Calculated properties

1. hydrogen-terminated Ge(001) 2×1 surface, band of the bend of GeH bonded to two Ge (mixed with the bend of H bonded to two Ge; the lower in wavenumber of 2 such; one mode per cell) at the reacting site after the step H* + H* → H2(g) (with both atoms from the first of two neighbouring top atoms that aren't dimerised (GeH-H and GeH-H); each site atom also has an outer H), A$_{cell}$ = 2.6 nm²: PBEsol (remark: not checked against measurements; the product may have lower forms; rough, from few k-points) infrared intensity (per cell, summed over both in-plane directions) 130 km/mol
2. bare p(2x2) Si(100) slab with buckled Si–Si dimers, band of the Si-N stretch of N bonded to two C, Hf and Si (mixed with the skeletal bend at N bonded to two C, Hf and Si; one mode per cell) at the reacting site after the step Hf(NEtMe)4 → Hf(NEtMe)3* + NEtMe*, A$_{cell}$ = 1.2 nm²: r²SCAN+rVV10 (remark: not checked against measurements; this method's intensities are noisy on Si and Ge, and weak ones by twofold or more; the product may have lower forms) infrared intensity (per cell, field normal to the surface) 5.5 km/mol
3. hydroxylated monoclinic HfO$_{2}$($\bar{1}$11) slab carrying 2.3 bridging and 2.3 terminal OH groups per square nanometer, band of the bend of OH bonded to two Hf (the 2nd highest in wavenumber of 5 such; one mode per cell) at the reacting site after the step O-H* + HfCl4 → O-HfCl3* + HCl, A$_{cell}$ = 1.3 nm²: PBEsol (remark: not checked against measurements; the product may have lower forms) infrared intensity (per cell, field normal to the surface) 12 km/mol
4. dehydrated a-SiO$_{2}$ with 1.4 free OH groups per nm² and strained, exposed Si atoms, band of the bend of OH bonded to Si (mixed with the Si-O stretch of OH bonded to Si; one mode per cell) at the reacting site before the step O-H* + HfCl4 → O-HfCl3* + HCl, A$_{cell}$ = 1.5 nm²: PBEsol (remark: not checked against measurements; one small patch, and a learned potential made the glass; rough, from few k-points) infrared intensity (per cell, summed over both in-plane directions) 280 km/mol
5. β-Si$_{3}$N$_{4}$(0001) (NH$_{2}$: 6.0 nm⁻², NH: 6.0 nm⁻²), band of the scissor of NH2 bonded to Si (3 modes per cell) at the reacting site after the step N-H* + Hf(MeCp)2Me(OMe) → N-Hf(MeCp)2(OMe)* + CH4, A$_{cell}$ = 1.5 nm²: PBEsol (remark: not checked against measurements; the product may have lower forms; rough, from few k-points) infrared intensity (per cell, summed over both in-plane directions) 25 km/mol
6. hydrogen-terminated diamond (111) surface with one H on each surface C, band of the torsion of CH3 bonded to Si (2 modes per cell) at the reacting site after the step C-H* + SiMe3(NMe2) → C-SiMe3* + HNMe2, A$_{cell}$ = 0.9 nm²: PBEsol (remark: not checked against measurements; the product may have lower forms; less sure, as it couples to atoms that were held) infrared intensity (per cell, field normal to the surface) 0.0 km/mol
7. saturated AlN(10$\bar{1}$0) with one Al–NH$_{2}$ bond per topmost Al and one N–H bond per topmost N, band of the bend of NH bonded to three Al (the lower in wavenumber of 2 such; one mode per cell) at the reacting site after the step N-H* + MoO2Cl2 → N-MoO2Cl* + HCl, A$_{cell}$ = 0.9 nm²: PBEsol (remark: not checked against measurements; the product may have lower forms; rough, from few k-points) infrared intensity (per cell, summed over both in-plane directions) 170 km/mol
8. clean Ru(0001), band of the bend of CH bonded to two C and Ru (the 6th highest in wavenumber of 7 such; 2 modes per cell) at the reacting site after the step aniline → NHPh* + H* (aniline dissociates at a bond to H), A$_{cell}$ = 1.0 nm²: PBEsol (remark: not checked against measurements; the product may have lower forms) infrared intensity (per cell, field normal to the surface) 0.2 km/mol
9. GaN(0001) surface with 75% of the surface Ga sites terminated by OH and 25% by H$_{2}$O, band of the O-H stretch of hydrogen-bonded OH2 bonded to Ga (the highest in wavenumber of 5 such; one mode per cell), A$_{cell}$ = 1.0 nm²: rev-vdW-DF2 (remark: not checked against measurements; the slab has an unscreened polarization field) infrared intensity (per cell, field normal to the surface) 2.1 km/mol
10. hydroxylated α-Al$_{2}$O$_{3}$(0001) surface with 15.3 bridging OH groups per nm², band of the bend of OH bonded to two Al (the 3rd highest in wavenumber of 3 such; one mode per cell) at the reacting site before the step O-H* + SiCl4 → O-SiCl3* + HCl, A$_{cell}$ = 1.4 nm²: PBEsol (remark: not checked against measurements; less sure, as it couples to atoms that were held) infrared intensity (per cell, field normal to the surface) 8.8 km/mol
11. hydroxylated bixbyite In2O3(111), with 3.4 bridging OH per nm², band of the rock of CH3 bonded to Si (the highest in wavenumber of 3 such; 3 modes per cell) at the reacting site after the step O-H* + SiMe3(NMe2) → O-SiMe3* + HNMe2, 1.8 nm² cell: PBEsol (remark: not checked against measurements; the product may have lower forms) infrared intensity (per cell, field normal to the surface) 11 km/mol